Calculated properties

| Compound | Symmetry | Case | Theory | Remark | Result |
|---|---|---|---|---|---|
| ordered Hf0.5Ti0.5Si2 | Amm2, No. 38 | +2% [001] uniaxial strain, lateral dimensions fixed | PBEsol | - | DOS near E_F (about ±0.2 eV) 0.229 states/eV per atom; E_strain 3.519 meV/atom; σ (uniaxial, tension positive) 3.691 GPa |
| Ga3Al3AsSb5 | P3m1, No. 156 | - | PBE | - | formation energy -0.2 eV/atom |
| WTe2 | - | atomically thin sheet, -1% in-plane biaxial strain | r2SCAN | - | ionization potential (IP) 4.8 eV |
| Li2VGaO4 | P2/m, No. 10 | - | SevenNet-0 (machine-learned potential) | - | bulk modulus B 106 GPa |
| Cu2ZnGeTe4 | I-42m, No. 121 | - | LDA | - | formation energy -0.1 eV/atom |
| Hf2TiNb2N5 | Immm, No. 71 | - | PBE | - | mean atomic volume 11 Å^3/atom |
| CoAl3 | Pm-3m, No. 221 | +1.2% uniaxial strain parallel to [111] | SCAN | - | DOS near E_F (about ±0.2 eV) 0.342 states/eV per atom; mean Fermi velocity ⟨v_F⟩ 5.908 10⁵ m/s |
| CoCuSi2 | Pmc2_1, No. 26 | (001) biaxial strain, ε = +2.25% | PBEsol | - | longest Co bond length in the first coordination shell 2.354 Å; out-of-plane strain ε_⊥ for the (001) orientation -2.219 % |
| CuPt-ordered GaP0.5As0.5 | R3m, No. 160 | (11-20) biaxial strain, ε = +0.75% | GFN1-xTB (tight binding) | without LO-TO splitting | highest optical phonon frequency at Γ 296 cm-1 |
| ZrSnO4 | C2, No. 5 | (001) biaxial strain, ε = +1.5% | r2SCAN | - | E_strain 0.148 meV/atom; mean in-plane stress σ_∥ (positive = tensile) 0.287 GPa |
| MoW3S2Se6 | Pm | - | PBE+D3(BJ) | - | calculated minimum direct energy gap 1.096 eV |
| AgLiTaNbO6 | R3, No. 146 | - | PBEsol | - | m_e* 1.79 m_0 |